First-principles data

- Ga$_2$InNSb$_2$ [P3m1]: GGA-PBEsol density of states within about 0.2 eV of the Fermi energy 0.284 states/eV per atom